Calculated properties

[hybrid DFT (HSE06)] wurtzite AlN [P63mc], Li on Al's site next to interstitial H, charge 0, spin 1/2, about Cs symmetry, nucleus: N with 4 Al at 1.88 to 1.90 Å, 2.9 Å from the atom with the most spin, mean of 2 alike: ¹⁴N HFC principal value Aii (lowest in magnitude) = 0.27 MHz, principal component of A(¹⁴N) with the second-largest magnitude = 0.28 MHz, largest-magnitude principal value of the ¹⁴N hyperfine tensor = 7.95 MHz, core polarisation term of the ¹⁴N isotropic HFCC = -2.39 MHz